Computed values

When Sn2CN4 (Aea2) is calculated with r²SCAN+D3(BJ), the effective mass of electrons is 0.54 mₑ.
We ran PBEsol on Rb2Zn2OSe2 (C2/m) and found that its effective mass of electrons is 0.21 mₑ.
We ran TM on ScAl5N6 (P3m1) and found that its effective mass of electrons is 1.09 mₑ.
We ran r2SCAN on MgBi2F8 (C2/m) and found that its effective mass of electrons is 1.23 mₑ.
We ran r2SCAN on Si7C5 (P31m) and found that its effective mass of electrons is 0.34 mₑ.
We ran N12 on CsKPdH2 (R3m) and found that its effective mass of electrons is 0.80 mₑ.
When BaSr2CaS4 (Cmmm) is calculated with vdW-DF-C09 (remark: doubtful), the effective mass of electrons is 0.40 mₑ.
When ScY2Ga2N5 (R3m) is calculated with r²SCAN+D3(BJ), the effective mass of electrons is 0.23 mₑ.
We ran HSE06 on Ga2AlB2Sb5 (R3m) (remark: doubtful: the gap is so narrow that the bands may be inverted) and found that its effective mass of electrons is 0.19 mₑ.
We ran r2SCAN on KGaSi (P-6m2) (remark: doubtful) and found that its effective mass of electrons is 0.50 mₑ.
We ran PBEsol on In4C2SSe (I-4) and found that its effective mass of electrons is 0.05 mₑ.
We ran optPBE-vdW on In3GaS4Te2 (Cm) and found that its effective mass of electrons is 0.22 mₑ.
When NaIBr2 (P63/mmc) is calculated with LDA, the effective mass of electrons is 0.35 mₑ.
When Zn2Cd2SeS3 (P1) is calculated with OFR2, the effective mass of electrons is 0.13 mₑ.
We ran r2SCAN on Ca3HfZr2N6 (C2/m) (remark: doubtful) and found that its effective mass of electrons is 0.30 mₑ.
When RbCdInCl6 (P312) is calculated with PBEsol, the effective mass of electrons is 0.61 mₑ.